Zn₄SeS₃ (P4̄3m, #215), Nb-for-Zn substitution, alloy with an ordered atomic arrangement | r2SCAN meta-GGA (remark: the spin is unsure) | Nb local moment for q = 0 (PAW sphere): 1.87 μB
Al7BN8 (Cm), Nb on B's site, an ordered alloy | r2SCAN meta-GGA (remark: the spin is unsure) | Nb local moment for q = -1 (PAW sphere): 1.72 μB
magnesium cadmium telluride (Mg₃CdTe₄) (P4̄3m, #215), Nb-for-Mg substitution, alloy with an ordered atomic arrangement | r²SCAN+rVV10 (remark: the spin is unsure) | Nb local moment for q = 0 (PAW sphere): 1.98 μB
BiSbTe3 (P2/m), Nb on Sb's site, an ordered alloy | r²SCAN+rVV10 (remark: the spin is unsure) | Nb local moment for q = -1 (PAW sphere): 1.76 μB